First-principles data

[DFT (r2SCAN)] (310)-oriented In₄Sn₃O₁₂ surface in No. 1, outermost layer InO₃, subsurface In₃Sn₂O₆, from the bulk band edges: ionization energy = 7.01 eV